| Formula | Symmetry | System | lab value | Theory | Result |
|---|---|---|---|---|---|
| tetragonal TiNbPd8 | P4/m | - | - | MACE-MPA-0 (machine-learned potential) | bulk modulus 169 GPa |
| BaSc2Te4O12 | P-1 | - | - | DFT (r2SCAN) | onset of strong absorption (10 per μm) 4.179 eV; reflectance at 589 nm 11.78 %; refractive index at 589 nm 2.045; extinction coefficient at 589 nm 0.000; refractive index at 193 nm 2.263; extinction coefficient at 193 nm 1.213 |
| trigonal Sn2NiF6 | P-3 | in the ferromagnetic phase | - | hybrid DFT (HSE06) | electron effective mass 1.37 m_e |
| rutile vanadium dioxide | - | uniaxially strained by -1.5% along [110] | - | DFT (PBEsol) | magnetic moment 0.33 μB/atom |
| orthorhombic MgZnSe2 | Pmn2_1 | - | - | hybrid DFT (HSE06) | density 4.166 g/cm³; mean distance to the nearest neighbour 2.494 Å |
| tetragonal LaIr2Sn2 | I4/mmm | - | - | DFT (r2SCAN) | volume 22.1 Å³/atom |
| 15R-zinc sulfide | - | (0001) plane strained biaxially by +1.5% | unstrained ZnS (hexagonal (C6v)): electron mass 0.28 m_e (single crystal) | DFT-LDA | electron effective mass 0.17 m_e |
| rhombohedral Cu2Cr3NbS8 | R-3m | - | - | DFT (PBEsol) | transverse speed of sound in a polycrystal 2.965 km/s; elastic Debye temperature 387.9 K |
| AgPtB | P-3m1 | - | - | HSE12s | theoretical band gap 0.00 eV |
| orthorhombic WAlO4 | Cmmm | - | - | hybrid DFT (HSE06) | density of states within about 0.2 eV of the Fermi level 0.048 states/eV per atom |
| tetragonal Sc4GaN5 | I4/m | - | - | MACE-MPA-0 (machine-learned potential) | lowest optical phonon at the zone centre (negative if imaginary) 79.05 cm⁻¹ |
| rhombohedral TiNi2Si3 | R3m | - | - | PET-OMat-S (machine-learned potential) | volume 13.9 Å³/atom |